Simulation summary

r²SCAN ΔSCF on r²SCAN+rVV10 geometries predicts that a C atom (in a molecule with no bond to the surface; bonded to 3 H and C; one of 8 alike) of intact adsorbed Hf(NEt2)4 on (101) surface of α-cristobalite SiO2 bearing 2.4 trimethylsiloxy and 2.4 OH groups per square nanometer (adsorbate coverage of 0.61 per nm²) (remark: its lab check passed, but had no case like this; one of several forms of this termination) has a BE(C 1s) relative to E_vac of the surface prior to adsorption (single-line experimental calibration) of 289.38 eV.